- the fourth transition state in the aqueous cleavage of the Si-O bond of Si(OSi(OH)3)F2-OSi(OH)3 (a cluster model of SiO2) by water (helped by H3PO4), 3 further explicit waters, etchant at 1 mol/L, associative path; at this point: Si-O breaks: ωB97M-V/SMD//B3LYP-D4 Si-O WBO (bond to leaving group) 0.22, partial charge on the central Si from IAO population analysis 2.03 e, IAO atomic charge on the departing O atom -0.87 e
- TS3 for H2O-mediated Si-O bond rupture in Si(OSiH<sub>3</sub>)<sub>2</sub>F-OSiH<sub>3</sub>, a cluster representing SiO<sub>2</sub>, in aqueous solution, 3 further explicit waters, in pure water, associative path; at this point: H transfer: ωB97M-V/SMD//B3LYP-D4 Si-O WBO (bond to leaving group) 0.67
- transition state 1 of the Si(OH)<sub>2</sub>F-OSiH<sub>3</sub> + HF<sub>2</sub>⁻ reaction in water (Si–O scission, cluster model of SiO<sub>2</sub>), 6 further explicit waters, etchant at 1 mol/L, associative path; at this point: Si-F forms: ωB97M-V/SMD//B3LYP-D4 Si-O WBO (bond to leaving group) 0.73, partial charge on the central Si from IAO population analysis 1.96 e, IAO atomic charge on the departing O atom -1.01 e, Wiberg bond index of the forming Si–F bond 0.17
- second TS in the aqueous Si-O bond-breaking reaction between HF and the SiF<sub>3</sub>-OSi(OH)<sub>3</sub> cluster model of SiO<sub>2</sub>, 6 further explicit waters, etchant at 1 mol/L, associative path; at this point: Si-O forms: ωB97M-V/SMD//B3LYP-D4 Si-O WBO (bond to leaving group) 0.64, partial charge on the central Si from IAO population analysis 2.03 e, IAO atomic charge on the departing O atom -1.03 e, Wiberg bond index of the forming Si–O bond 0.08
- first intermediate (INT1) of the SiF<sub>3</sub>-OSi(OH)<sub>3</sub> + HF<sub>2</sub>⁻ reaction in water (Si–O bond cleavage, cluster model of SiO<sub>2</sub>), 4 further explicit waters, etchant at 1 mol/L, associative path; at this point: adduct: ωB97M-V/SMD//B3LYP-D4 Si-O WBO (bond to leaving group) 0.69, partial charge on the central Si from IAO population analysis 2.05 e, IAO atomic charge on the departing O atom -1.03 e
- first transition state (TS1) of Si–O bond cleavage by H2O, assisted by H<sub>3</sub>PO<sub>4</sub>, in the SiH(GeH<sub>3</sub>)<sub>2</sub>-OH cluster model of SiGe in water, 3 further explicit waters, etchant at 1 mol/L, associative path; at this point: Si-O forms and 2 H transfers: ωB97M-V/SMD//B3LYP-D4 Si-O WBO (bond to leaving group) 0.49, partial charge on the central Si from IAO population analysis 0.69 e, IAO atomic charge on the departing O atom -0.75 e, Wiberg bond index of the forming Si–O bond 0.23
- first transition state in the aqueous cleavage of the Si-O bond of SiF3-OSiH3 (a cluster model of SiO2) by NH2OH (by its O), 3 further explicit waters, etchant at 1 mol/L, associative path; at this point: Si-O forms: ωB97M-V/SMD//B3LYP-D4 Si-O WBO (bond to leaving group) 0.76, partial charge on the central Si from IAO population analysis 2.07 e, IAO atomic charge on the departing O atom -1.02 e, Wiberg bond index of the forming Si–O bond 0.23
- transition state no. 3 for Si-O bond cleavage of the SiO<sub>2</sub> cluster model SiF<sub>3</sub>-OSi(OH)<sub>3</sub> by aqueous H<sub>3</sub>O⁺-assisted acid hydrolysis, 1 further explicit water, etchant at 1 mol/L, associative path; at this point: Si-O breaks: ωB97M-V/SMD//B3LYP-D4 Si-O WBO (bond to leaving group) 0.26, partial charge on the central Si from IAO population analysis 2.08 e, IAO atomic charge on the departing O atom -0.84 e
- the fifth transition state in the aqueous cleavage of the Si-O bond of SiF3-OSi(OH)3 (a cluster model of SiO2) by F⁻, 4 further explicit waters, etchant at 1 mol/L, associative path; at this point: Si-O breaks: ωB97M-V/SMD//B3LYP-D4 Si-O WBO (bond to leaving group) 0.12, partial charge on the central Si from IAO population analysis 2.01 e, IAO atomic charge on the departing O atom -0.90 e
- third intermediate in the aqueous cleavage of the Si-O bond of Si(OSiH3)2F-OSiH3 (a cluster model of SiO2) by HF with H3O⁺, 3 further explicit waters, etchant at 1 mol/L, its parts already together, associative path; at this point: adduct: ωB97M-V/SMD//B3LYP-D4 Si-O WBO (bond to leaving group) 0.37, partial charge on the central Si from IAO population analysis 1.97 e, IAO atomic charge on the departing O atom -0.83 e
- first transition state in the aqueous cleavage of the Si-O bond of SiF3-OAl(OH)3⁻ (a cluster model of a silicate of Al) by HF with H3O⁺, 3 further explicit waters, etchant at 1 mol/L, its parts already together, associative path; at this point: Si-F forms: ωB97M-V/SMD//B3LYP-D4 Si-O WBO (bond to leaving group) 0.89, partial charge on the central Si from IAO population analysis 2.04 e, IAO atomic charge on the departing O atom -1.06 e, Wiberg bond index of the forming Si–F bond 0.20
- intermediate in the aqueous cleavage of the Si-O bond of Si(CH2CH2CF3)(OH)2-OSiH3 (a cluster model of a low-k film or a silane's monolayer) by OH⁻, 3 further explicit waters, etchant at 1 mol/L, associative path; at this point: adduct: ωB97M-V/SMD//B3LYP-D4 Si-O WBO (bond to leaving group) 0.48, partial charge on the central Si from IAO population analysis 1.77 e, IAO atomic charge on the departing O atom -1.02 e
- first transition structure for hydrolytic scission of the Si-O bond of Si(OH)<sub>2</sub>F-OSiH<sub>3</sub>, a molecular model of SiO<sub>2</sub>, in water, 4 further explicit waters, in pure water, associative path; at this point: Si-O forms: ωB97M-V/SMD//B3LYP-D4 Si-O WBO (bond to leaving group) 0.70, partial charge on the central Si from IAO population analysis 1.94 e, IAO atomic charge on the departing O atom -1.02 e, Wiberg bond index of the forming Si–O bond 0.25
- the second intermediate in the aqueous cleavage of the Si-O bond of Si(NH2)3-OSiH3 (a cluster model of silicon oxynitride) by HF with HCl, 3 further explicit waters, etchant at 1 mol/L, its parts already together, associative path; at this point: adduct: ωB97M-V/SMD//B3LYP-D4 Si-O WBO (bond to leaving group) 0.61, partial charge on the central Si from IAO population analysis 1.80 e, IAO atomic charge on the departing O atom -1.03 e, Si-F WBO (newly formed bond) 0.49
- the second transition state in the aqueous cleavage of the Si-O bond of Si(CH3)(OH)2-OSiH3 (a cluster model of a low-k organosilicate) by OH⁻, 2 further explicit waters, etchant at 1 mol/L, associative path; at this point: Si-O breaks: ωB97M-V/SMD//B3LYP-D4 Si-O WBO (bond to leaving group) 0.26, partial charge on the central Si from IAO population analysis 1.78 e, IAO atomic charge on the departing O atom -1.05 e
- the third intermediate in the aqueous cleavage of the Si-O bond of SiF3-OAl(OH)3⁻ (a cluster model of a silicate of Al) by HF with H3O⁺, 3 further explicit waters, etchant at 1 mol/L, its parts already together, associative path; at this point: adduct: ωB97M-V/SMD//B3LYP-D4 Si-O WBO (bond to leaving group) 0.48, partial charge on the central Si from IAO population analysis 1.99 e, IAO atomic charge on the departing O atom -0.85 e
- second intermediate in the aqueous cleavage of the Si-O bond of Si(OH)3-OC2H5 (a cluster model of deposited SiO2) by HF, 3 further explicit waters, etchant at 1 mol/L, associative path; at this point: adduct: ωB97M-V/SMD//B3LYP-D4 Si-O WBO (bond to leaving group) 0.40, partial charge on the central Si from IAO population analysis 1.92 e, IAO atomic charge on the departing O atom -0.58 e, Si-F WBO (newly formed bond) 0.52
- second intermediate in the aqueous cleavage of the Si-O bond of Si(OH)2F-OH by HF2⁻ with NH4⁺, 3 further explicit waters, etchant at 1 mol/L, its parts already together, associative path; at this point: adduct: ωB97M-V/SMD//B3LYP-D4 Si-O WBO (bond to leaving group) 0.44, partial charge on the central Si from IAO population analysis 1.98 e, IAO atomic charge on the departing O atom -0.74 e
- first transition state in the aqueous cleavage of the Si-O bond of SiH(SiH3)2-OH (a cluster model of silicon) by water, 3 further explicit waters, in pure water, associative path; at this point: Si-O forms and 2 H transfers: ωB97M-V/SMD//B3LYP-D4 Si-O WBO (bond to leaving group) 0.62, partial charge on the central Si from IAO population analysis 0.80 e, IAO atomic charge on the departing O atom -0.87 e, Wiberg bond index of the forming Si–O bond 0.43
- the third intermediate in the aqueous cleavage of the Si-O bond of Si(OSiH3)2(OH)-OH (a cluster model of SiO2) by F⁻ with NH4⁺, 3 further explicit waters, etchant at 1 mol/L, its parts already together, associative path; at this point: adduct: ωB97M-V/SMD//B3LYP-D4 Si-O WBO (bond to leaving group) 0.38, partial charge on the central Si from IAO population analysis 1.90 e, IAO atomic charge on the departing O atom -0.71 e, Si-F WBO (newly formed bond) 0.50
- third intermediate in the aqueous cleavage of the Si-O bond of Si(OH)2F-OH by H3PO4 with H3O⁺, 3 further explicit waters, etchant at 1 mol/L, its parts already together, associative path; at this point: adduct: ωB97M-V/SMD//B3LYP-D4 Si-O WBO (bond to leaving group) 0.58, partial charge on the central Si from IAO population analysis 1.95 e, IAO atomic charge on the departing O atom -0.73 e
- first transition state in the aqueous cleavage of the Si-O bond of Si(CH3)2(OH)-OH (a cluster model of a low-k organosilicate) by OH⁻, 3 further explicit waters, etchant at 1 mol/L, associative path; at this point: Si-O forms: ωB97M-V/SMD//B3LYP-D4 Si-O WBO (bond to leaving group) 0.72, partial charge on the central Si from IAO population analysis 1.69 e, IAO atomic charge on the departing O atom -0.92 e, Wiberg bond index of the forming Si–O bond 0.19
- transition state 3 for the F⁻-mediated scission of the Si–O bond in SiF<sub>3</sub>–OSi(OH)<sub>3</sub> (model cluster for SiO<sub>2</sub>) in water, 1 further explicit water, etchant at 1 mol/L, associative path; at this point: Si-O breaks and H transfer: ωB97M-V/SMD//B3LYP-D4 Si-O WBO (bond to leaving group) 0.35, partial charge on the central Si from IAO population analysis 2.00 e, IAO atomic charge on the departing O atom -0.95 e
- first intermediate in the aqueous cleavage of the Si-O bond of Si(OSiH3)3-OH (a cluster model of SiO2) by HO2⁻ (keeping its O-O bond), 3 further explicit waters, etchant at 1 mol/L, associative path; at this point: adduct: ωB97M-V/SMD//B3LYP-D4 Si-O WBO (bond to leaving group) 0.73, partial charge on the central Si from IAO population analysis 1.84 e, IAO atomic charge on the departing O atom -0.91 e